r2SCAN+rVV10 gives GaN:Ca,Si (16.7 and 16.7 cat%, respectively), layered hexagonal structure with the layers fixed flat (cell and ions relaxed to zero stress, single Ga32Ca8Si8N48 SQS cell) (remark: not checked against measurements) a lattice constant a of 3.388 Å and a lattice constant c of 4.676 Å. LDA on r2SCAN geometries gives the intrinsic stacking fault (ISF) on (111) in GaAs (F-43m) (ε⊥ = +3% (tension positive), energies as enthalpies at the resulting constant normal stress) (remark: not checked against measurements) a fault energy of 40.7 mJ/m². r2SCAN predicts that interstitial Cl in Ni3Al (Pm-3m) (another low site, Cl next to 6 Ni, host Ni displaced off the lattice sites, 1.21 Å from the nearest ideal Ni site) (remark: run without spin, though r2SCAN would give the crystal moments) has a vibrational energy ħω of Cl in the fixed host (lowest of three modes) of 47 meV, a vibrational energy ħω of Cl in the fixed host (middle of three modes) of 47 meV and a vibrational energy ħω of Cl in the fixed host (highest of three modes) of 52 meV. PBEsol ΔSCF on r2SCAN+rVV10 geometries predicts that a Ta atom (bonded to 5 Cl, and to 3 Ru of the surface) of intact adsorbed TaCl5 on bare Ru(0001) (coverage 0.99 per nm²) (remark: its lab check passed, but had no case like this; its calibration, in a metal, may not carry over; less sure for a transition metal in a compound) has a core-level Ta 4f7/2 binding energy (from the Fermi level, calibrated to one measured line) of 23.79 eV. r2SCAN+rVV10 gives the reaction C5H13O3Si* + H* → C5H14O3Si at a full inhibitor layer of trimethoxy(propyl)silane (bound by Si(nPr)(OMe)3 + H* → SiC5H13O2* + CH4O; 1.6 per nm²) on amorphous Ta2O5 with 4.7×10¹⁴ OH/cm² (1.27 nm² surface unit cell) (remark: this method missed its lab check on layers' densities and losses; one patch of a glass that a learned potential made; other bonds change too; the slab has a lower form) a reaction energy (to the adsorbed products) of 0.53 eV, a reaction energy (to the separated products) of 2.38 eV and a desorption energy of the gaseous product of 1.84 eV. TASK on r2SCAN geometries gives SnO2 (tetragonal, P42/mnm) with 4.17% Ta occupancy of the Sn site (1.1×10²¹ cm⁻³) (periodically doped with neutral impurities, r2SCAN cell parameters from before doping, excluding SOC) (remark: not checked against measurements) a number of free electrons per dopant of 1. ωB97M-V//ωB97X-D3(BJ) predicts that dissociative ionization of gas-phase SeF6 by electron impact to give SeF5⁺ + F + 2e⁻ (remark: not checked against measurements) has a thermochemical threshold energy at 0 K of 14.46 eV. HSE06 on r2SCAN geometries gives 4H-SiC (P63mc) with Bi on 2.78% of the Si sites (1.3×10²¹ cm⁻³) (periodic array of neutral dopants, site beside 4 C (quasi-cubic), at the undoped r2SCAN lattice, site symmetry 3m, no spin-orbit coupling) (remark: not checked against measurements) a theoretical band gap of the undoped host of 3.137 eV. TASK on r2SCAN geometries predicts that R3m-phase InGaZnO4 doped on the In site at Ge/(Ge + In) = 25 at.% (3.1×10²¹ Ge atoms/cm³) (Ga/Zn layer-ordered crystal, periodic neutral dopants, pristine r2SCAN cell, no SOC) (remark: the same calculation in HSE06 missed its lab check) has a rise of the absorption edge (undoped host with as many electrons in rigid bands) of 1.906 eV, an optical effective mass (undoped host with as many electrons in rigid bands) of 0.655 m_e and a unscreened plasma energy (undoped host with as many electrons in rigid bands) of 2.54 eV. HSEsol predicts that a Mg_In-F_O pair in bixbyite In2O3 (Ia-3) (minimum-energy configuration at every charge state) (remark: not checked against measurements) has a transition level above valence band (+1/0) of 0.26 eV, a pressure coefficient of the transition level's height above the valence band (+1/0) of -8 meV/GPa and a pressure coefficient of the transition level's depth below the conduction band (+1/0) of 43 meV/GPa. ωB97M-V without VV10//ωB97X-D3(BJ) gives gaseous InMe2(tBu) (name: (tert-butyl)dimethylindium) a dipole moment of 0.13 D. ωB97M(2) with measured sublimation enthalpies and rev-vdW-DF2's formation energy of the solid gives the reaction Cu(hfac)(vtms)(g) + 3 Al(CH3CH(CH2)CH3)3(g) → CuAl2(s) + Al(CH3CH(CH2)CH3)2(hfac)(g) + vtms(g) + 7/2 CH3CH(CH3)CH3(g) + 7/2 CH3C(CH2)CH3(g) (hfac: hexafluoroacetylacetonate, vtms: vinyltrimethylsilane, SiC5H12) (remark: the same calculation in ωB97M-V missed its lab check) a reaction enthalpy at 298 K of -1.92 eV. transition-state theory on rev-vdW-DF2//r2SCAN+rVV10 predicts that the reaction N-H* + HfCl4 → N-HfCl3* + HCl on TiN(111) surface with 1 ML of NH at the lattice positions of the next N layer (0.93 nm² slab cell, gas phase at 10 Pa) (remark: this method missed its lab check on sticking probabilities) has a log10 of the net rate per site in s⁻¹, ignoring competing reactions (150 °C) of 4.2, a log10 of the net rate per site in s⁻¹, ignoring competing reactions (250 °C) of 4.1, a log10 of the net rate per site in s⁻¹, ignoring competing reactions (350 °C) of 4.1 and a log10 of the net rate per site in s⁻¹, ignoring competing reactions (450 °C) of 4.0. HSE06 predicts that a Si vacancy near the Si3N4/Si(001) interface (1.1 Å into Si from interface 2, site bonded to 2 N and 2 Si) (remark: one site in one model; includes a wider rearrangement of the stack; not converged with the cell's size; this method missed its lab check) has an effective correlation energy U (charge +1) of -2.53 eV and an effective correlation energy U (charge 0) of 1.06 eV. transition-state theory on rev-vdW-DF2//r2SCAN+rVV10 gives (dimethylamino)trimethylsilane adsorbed on amorphous WO3 with 4.1 OH per nm² (a model of tungsten's native oxide) (1.46 nm² cell, gas at 10 Pa) (remark: not checked against measurements; one patch of a glass that a learned potential made) a log10 of the equilibrium fractional coverage by the intact molecule, ignoring reactions (250 °C) of -9.8. HSE06 predicts that Al on Zn's site next to a vacancy of Zn in InGaZnO4 (P2/m) (Ga and Zn ordered in rows, charge 0, spin 1/2, about C1 symmetry, nucleus: O with 2 Ga at 1.87 to 2.17 Å and 2 Zn at 2.04 Å, 2.49 Å from the atom with the most spin) (remark: this charge is never the stable one) has a principal ¹⁷O hyperfine value (smallest in size) of 1.38 MHz, a principal ¹⁷O hyperfine value (middle in size) of 1.64 MHz, a principal ¹⁷O hyperfine value (largest in size) of -50.3 MHz and a core-polarization part of the isotropic ¹⁷O hyperfine coupling of 14.5 MHz. HSE06 (partly with r2SCAN force constants) + T-matrix predicts that Fe_Si in β-Si3N4 (charge state -2, 4 unpaired electrons) (remark: not checked against measurements; the defect's scattering is probably a little low; a weak resonance can come from the cell's size; leaves out scattering by the defect's spin or reorientation; this method makes the pure crystal's conductivity far too high) has a resonant phonon-scattering frequency of 3.8 THz. r2SCAN+rVV10 predicts that a regular Al-O bond near the interface of Al2O3 on GaN(0001) (1.6 Å into the amorphous Al2O3 from interface 1, the Ga face, (0001), of GaN against Al2O3, total charge 0, reaction: among the atoms of Al-O + HF, a step that breaks O-Al, Al-O and O-Al and forms Ga-O, O-Al, O-Al, O-Al, Al-O and Al-F) (remark: one path at one site in one model; not checked against measurements) has a reaction energy (final less initial state) of -0.21 eV. DD-PBE0 on HSE06 geometries gives Fe_i in 4H-SiC (4H polytype, charge +1, spin 3/2, about C3v symmetry, nucleus: C with 4 Si at 1.89 to 1.94 Å and 1 Fe at 2.36 Å, 2.36 Å from the atom with the most spin, mean of 3 alike) an isotropic ¹³C hyperfine coupling a of 12.9 MHz, an axial ¹³C hyperfine coupling b (A∥ = a + 2b) of 2.35 MHz and a net spin on the atom (in its Voronoi cell) of 0.039 electrons. RPBE-D3//r2SCAN+rVV10 gives CF2 on hydroxylated wz-ZnO(10-10) (3.0 terminal OH, 3.0 bridging OH, 3.0 H2O per nm²) (coverage 0.75 per nm², reacted: CHF2 (with H from the surface, on O)) (remark: not checked against measurements; other products may be lower) a reactive adsorption energy from the gas (negative if exothermic) of -2.73 eV. r2SCAN predicts that Li migration by the vacancy mechanism in NiAl (Pm-3m) (on Al's site, paired with a vacancy of Al) (remark: not checked against measurements) has a solute-vacancy binding energy (positive if they attract) of 0.03 eV. PBEsol + defect scattering theory predicts that Al_Rh in RhSi (Pnma) (remark: not checked against measurements; only the initial slope, as a whole at.% may add far less; may not be converged with the cell's size) has a residual resistivity in the dilute limit (averaged over directions) of 168 μΩ cm per at.%. r2SCAN+rVV10 predicts that one Ga atom on free-standing pristine monolayer 1T-PtS2 (at its deepest site) has a distance from the sheet's mid-plane of 0.88 Å, a Bader charge of Ga of 1.25 e, a Hirshfeld moment of Ga of 0.01 μB, a net spin moment of 1 μB, a shortest Ga-S distance of 2.27 Å and a shortest Ga-Pt distance of 2.40 Å. r2SCAN+rVV10 gives wurtzite AlN co-doped with Ga (12.5% of cation sites) and Y (12.5% of cation sites) (cell and ions relaxed to zero stress, single Al36Ga6Y6N48 SQS cell) a volume per cation site of 22.57 Å³, a c/a ratio of 1.590 and a mean internal parameter u of 0.3836.